Computed values

CsKPdSi2 (P-6m2) | PBEsol | GH 8.66 GPa | VRH-averaged elastic modulus E 22.74 GPa | Poisson's ratio νH in the Hill approximation 0.313
Hg2AsI2 (P-1) | PET-OMat-S+D3(BJ) (machine-learned potential) | bulk modulus B 16 GPa